According to r2SCAN+rVV10, a surface Si atom (bonded to 3 O, and to Si of the adsorbate; 1.7 Å below the adsorbate-free surface's top heavy atom) beside reacted SiH2 (turned into H3OSi (with OH from the slab, on Si)) on hydroxylated α-cristobalite SiO$_{2}$(101) (single silanols, 4.9 OH/nm²) (coverage 0.61 per nm²) (remark: other products may be lower) has a bond length Si-O of 1.63 Å and a bond length Si-Si (to the adsorbate) of 2.35 Å.